{"formula": "monoclinic GaInN2", "sg": "#8", "xc": "DFT-PBEsol", "E_form [eV per atom]": -0.2}
{"formula": "monoclinic hafnium(IV) oxide", "sg": "#14", "xc": "DFT-PBE", "energy relative to the fluorite phase [meV per atom]": -90.31}
{"formula": "hexagonal SnAuLa", "sg": "#186", "xc": "SevenNet-l3i5 (machine-learned potential)", "atomic volume [A^3/atom]": 27}
{"formula": "Cd4SeS3", "sg": "P4/mmm", "xc": "DFT (LDA)", "remark": "doubtful", "density of electronic states g(E) within roughly 0.2 eV on either side of the Fermi level [states/eV per atom]": 0.125}
{"formula": "monoclinic Ta2YLaO8", "sg": "#5", "case": "+0.75% biaxial strain in the (001) plane", "xc": "DFT-PBE", "distance from O to its farthest first-shell neighbor [Å]": 1.946, "strain component in the direction normal to (001) [%]": -0.668}
{"formula": "trigonal SnSi3", "sg": "#156", "xc": "MACE-MPA-0 (machine-learned potential)", "Voigt–Reuss–Hill shear modulus [GPa]": 31.97, "polycrystalline Young's modulus (Hill) [GPa]": 83.21, "elastic stiffness constant C11 [GPa]": 110.8, "elastic stiffness constant C12 [GPa]": 51.46, "elastic stiffness constant C13 [GPa]": 39.19, "elastic stiffness constant C33 [GPa]": 149.2}
{"formula": "SnPbO2", "case": "ultrathin sheet", "xc": "r2SCAN+rVV10", "remark": "doubtful", "E_vac − E_VBM [eV]": 5.3}
{"formula": "trigonal Al2YScO6", "sg": "#164", "xc": "DFT (r2SCAN)", "theoretical VBM–CBM gap [eV]": 4.7}
{"formula": "trigonal ZnMgSSe", "sg": "#156", "xc": "DFT-PBEsol", "atomic volume [A^3/atom]": 22}
{"formula": "monoclinic Sn2Pb", "sg": "#3", "xc": "DFT (r2SCAN)", "remark": "doubtful", "density of electronic states g(E) within roughly 0.4 eV on either side of the Fermi level [states/eV per atom]": 0.438}
{"formula": "In2Ga3P5", "sg": "R3m", "xc": "GFN1-xTB (tight binding)", "Voigt–Reuss–Hill shear modulus [GPa]": 33.10, "polycrystalline Young's modulus (Hill) [GPa]": 85.89, "elastic stiffness constant C11 [GPa]": 117.1, "elastic stiffness constant C12 [GPa]": 46.40, "elastic stiffness constant C13 [GPa]": 43.03, "elastic stiffness constant C33 [GPa]": 138.4}
{"formula": "AuCuSn2", "sg": "P3m1", "xc": "DFT-PBE", "density of electronic states g(E) within roughly 0.4 eV on either side of the Fermi level [states/eV per atom]": 0.355}
{"formula": "ZnCdGa4Se8", "sg": "C2", "xc": "DFT-PBE", "CBM effective mass [m_e]": 0.14}
{"formula": "W2B", "sg": "I4/mcm", "case": "-3% biaxial strain in the (001) plane", "xc": "AM05", "density of electronic states g(E) within roughly 0.2 eV on either side of the Fermi level [states/eV per atom]": 0.555}
{"formula": "NbS2Cl2", "sg": "C2/m", "xc": "rVV10", "theoretical E_g^dir [eV]": 1.411}
{"formula": "PbHgSeTe", "sg": "R3m", "xc": "PET-OMat-S (machine-learned potential)", "remark": "without LO-TO splitting", "top zone-centre optical mode [cm^-1]": 123}